Calculated properties

formula	symmetry	theory	remark	result
Rb2CaMgAs2	P-4m2	HSE06	-	elastic constant C$_{33}$ 35.87 GPa; elastic constant C$_{44}$ 10.20 GPa; ν$_{H}$ 0.253; v$_{L}$ (polycrystal) 3.660 km s⁻¹; polycrystalline transverse sound velocity 2.104 km s⁻¹; θ$_{D}$ from the mean sound velocity 219.5 K
PbCdF$_{6}$	R-3	PBEsol	doubtful: two programs disagree under PBEsol	harmonic average of the effective mass of holes over crystal directions 6.692 m_e; elastic constant C$_{11}$ -50.23 GPa; elastic constant C$_{12}$ 202.6 GPa; elastic constant C$_{44}$ -118.4 GPa